Computed values

Task: estimate the r2SCAN result for Zr2AgAu (space group P4mm).
Answer: Bader partial charge averaged over Zr sites 1.02 e, Bader partial charge averaged over Ag sites -0.67 e and Bader partial charge averaged over Au sites -1.18 e

Task: estimate the r2SCAN result for YAlTeO6 (space group P-31c).
Answer: Bader partial charge averaged over Y sites 2.37 e, Bader partial charge averaged over Al sites 2.59 e, Bader partial charge averaged over Te sites 3.47 e and Bader partial charge averaged over O sites -1.40 e

Task: estimate the r2SCAN result for Ca5InGa4 (space group P4/mmm).
Answer: Bader partial charge averaged over Ca sites 1.30 e, Bader partial charge averaged over In sites -1.22 e and Bader partial charge averaged over Ga sites -1.32 e

Task: estimate the r2SCAN result for ScGaSi (space group Cmcm).
Answer: Bader partial charge averaged over Sc sites 1.45 e, Bader partial charge averaged over Ga sites -0.36 e and Bader partial charge averaged over Si sites -1.09 e

Q: What does r2SCAN give for YMg2Pd9 (space group R-3m)?
A: The Bader partial charge averaged over Y sites is 1.88 e, the Bader partial charge averaged over Mg sites is 1.61 e and the Bader partial charge averaged over Pd sites is -0.57 e.

Task: estimate the r²SCAN+rVV10 result for C40H34N4 (space group P-1).
Answer: Bader partial charge averaged over C sites 0.06 e, Bader partial charge averaged over H sites 0.08 e and Bader partial charge averaged over N sites -1.28 e

Task: estimate the r2SCAN result for NdNiSb2 (space group P4/nmm).
Answer: Bader partial charge averaged over Nd sites 1.54 e, Bader partial charge averaged over Ni sites -0.34 e and Bader partial charge averaged over Sb sites -0.60 e

Q: What does r2SCAN give for Dy4Ni13C4 (space group Cmmm)?
A: The Bader partial charge averaged over Dy sites is 1.60 e, the Bader partial charge averaged over Ni sites is -0.19 e and the Bader partial charge averaged over C sites is -0.98 e.

Task: estimate the r2SCAN result for Ca2InGe (space group Amm2).
Answer: Bader partial charge averaged over Ca sites 1.37 e, Bader partial charge averaged over In sites -1.11 e and Bader partial charge averaged over Ge sites -1.62 e

Q: What does r²SCAN+rVV10 give for Cs2Rb3InBr6 (space group C2/m)?
A: The Bader partial charge averaged over Cs sites is 0.83 e, the Bader partial charge averaged over Rb sites is 0.84 e, the Bader partial charge averaged over In sites is 0.72 e and the Bader partial charge averaged over Br sites is -0.82 e.

Task: estimate the r²SCAN+rVV10 result for Ba8SbP3I4 (space group R-3m).
Answer: Bader partial charge averaged over Ba sites 1.36 e, Bader partial charge averaged over Sb sites -1.81 e, Bader partial charge averaged over P sites -1.91 e and Bader partial charge averaged over I sites -0.82 e

Task: estimate the r2SCAN result for TiMoSi4 (space group C2/m).
Answer: Bader partial charge averaged over Ti sites 1.27 e, Bader partial charge averaged over Mo sites 0.16 e and Bader partial charge averaged over Si sites -0.36 e

Q: What does r²SCAN+U give for V3O4F2 (space group P-1)?
A: The Bader partial charge averaged over V sites is 2.08 e, the Bader partial charge averaged over O sites is -1.17 e and the Bader partial charge averaged over F sites is -0.78 e.

Task: estimate the r2SCAN result for Ag5Zn2Al5 (space group C2/m).
Answer: Bader partial charge averaged over Ag sites -0.57 e, Bader partial charge averaged over Zn sites -0.02 e and Bader partial charge averaged over Al sites 0.58 e

Task: estimate the r²SCAN+U result for Ca2NbVO6 (space group P21/c).
Answer: Bader partial charge averaged over Ca sites 1.60 e, Bader partial charge averaged over Nb sites 2.82 e, Bader partial charge averaged over V sites 1.98 e and Bader partial charge averaged over O sites -1.34 e

Task: estimate the r2SCAN result for Ba2NiIr3Sn4 (space group P-4m2).
Answer: Bader partial charge averaged over Ba sites 1.28 e, Bader partial charge averaged over Ni sites -0.29 e, Bader partial charge averaged over Ir sites -1.29 e and Bader partial charge averaged over Sn sites 0.40 e

Q: What does r2SCAN give for CaMn2Al10 (space group Cmcm)?
A: The Bader partial charge averaged over Ca sites is 1.31 e, the Bader partial charge averaged over Mn sites is -1.71 e and the Bader partial charge averaged over Al sites is 0.21 e.

Q: What does r2SCAN give for Mn4BiSb3 (space group Pmm2)?
A: The Bader partial charge averaged over Mn sites is 0.63 e, the Bader partial charge averaged over Bi sites is -0.48 e and the Bader partial charge averaged over Sb sites is -0.68 e.

Q: What does r²SCAN+rVV10 give for Ca2MgSnCl8 (space group P2/m)?
A: The Bader partial charge averaged over Ca sites is 1.61 e, the Bader partial charge averaged over Mg sites is 1.75 e, the Bader partial charge averaged over Sn sites is 1.38 e and the Bader partial charge averaged over Cl sites is -0.79 e.

Task: estimate the r2SCAN result for MgCoRhSi (space group F-43m).
Answer: Bader partial charge averaged over Mg sites 1.61 e, Bader partial charge averaged over Co sites -0.39 e, Bader partial charge averaged over Rh sites -1.37 e and Bader partial charge averaged over Si sites 0.15 e

Q: What does r2SCAN give for SnNbF6 (space group C2/m)?
A: The Bader partial charge averaged over Sn sites is 1.74 e, the Bader partial charge averaged over Nb sites is 2.73 e and the Bader partial charge averaged over F sites is -0.75 e.

Task: estimate the r2SCAN result for Mn8Sn2B3 (space group Pmmn).
Answer: Bader partial charge averaged over Mn sites 0.48 e, Bader partial charge averaged over Sn sites -0.55 e and Bader partial charge averaged over B sites -0.91 e

Q: What does r²SCAN+rVV10 give for TaW2Se4S2 (space group R3m)?
A: The Bader partial charge averaged over Ta sites is 1.85 e, the Bader partial charge averaged over W sites is 1.18 e, the Bader partial charge averaged over Se sites is -0.57 e and the Bader partial charge averaged over S sites is -0.95 e.

Task: estimate the r2SCAN result for YPd12Sn3 (space group P4/mmm).
Answer: Bader partial charge averaged over Y sites 1.73 e, Bader partial charge averaged over Pd sites -0.36 e and Bader partial charge averaged over Sn sites 0.87 e

Q: What does r²SCAN+rVV10 give for Rb5KAt6 (space group C2/m)?
A: The Bader partial charge averaged over Rb sites is 0.81 e, the Bader partial charge averaged over K sites is 0.82 e and the Bader partial charge averaged over At sites is -0.81 e.

Task: estimate the r²SCAN+U+rVV10 result for RbBiMnI6 (space group P312).
Answer: Bader partial charge averaged over Rb sites 0.83 e, Bader partial charge averaged over Bi sites 1.22 e, Bader partial charge averaged over Mn sites 1.23 e and Bader partial charge averaged over I sites -0.55 e

Task: estimate the r2SCAN result for Ca2PtAu (space group Fm-3m).
Answer: Bader partial charge averaged over Ca sites 1.38 e, Bader partial charge averaged over Pt sites -1.57 e and Bader partial charge averaged over Au sites -1.19 e

Q: What does r2SCAN give for ZrAs (space group R3m)?
A: The Bader partial charge averaged over Zr sites is 1.61 e and the Bader partial charge averaged over As sites is -1.61 e.

Task: estimate the r2SCAN result for Sr6AuZn (space group I4/mmm).
Answer: Bader partial charge averaged over Sr sites 0.61 e, Bader partial charge averaged over Au sites -1.98 e and Bader partial charge averaged over Zn sites -1.70 e

Task: estimate the r2SCAN result for Na5BrCl4 (space group R-3m).
Answer: Bader partial charge averaged over Na sites 0.88 e, Bader partial charge averaged over Br sites -0.87 e and Bader partial charge averaged over Cl sites -0.88 e

Task: estimate the r2SCAN result for YAu3Ga2 (space group C2/m).
Answer: Bader partial charge averaged over Y sites 1.83 e, Bader partial charge averaged over Au sites -0.87 e and Bader partial charge averaged over Ga sites 0.39 e

Task: estimate the r²SCAN+rVV10 result for SrEu2SbI3 (space group P4/mmm).
Answer: Bader partial charge averaged over Sr sites 1.47 e, Bader partial charge averaged over Eu sites 1.40 e, Bader partial charge averaged over Sb sites -1.88 e and Bader partial charge averaged over I sites -0.80 e